DFT results

| crystal | space group | theory | result |
|---|---|---|---|
| Pt2Pd2Ni | P4/mmm, tetragonal | r2SCAN | shear modulus 79 GPa; Young's modulus 211 GPa |
| Cs6CdCl8 | Fm-3m | r2SCAN+rVV10 | magnetic moment 0.00 μB/atom |
| TiLi4O4 | Cmcm, orthorhombic | GW (G₀W₀@r2SCAN) | theoretical band gap 7.87 eV |
| Sn3TiCa4O12 | P-1, triclinic | r2SCAN | magnetic moment 0.00 μB/atom |